SiSe (Fm-3m, no. 225) by DFT (LDA) → ΔE (vs. Cmc21 phase) 239.2 meV/atom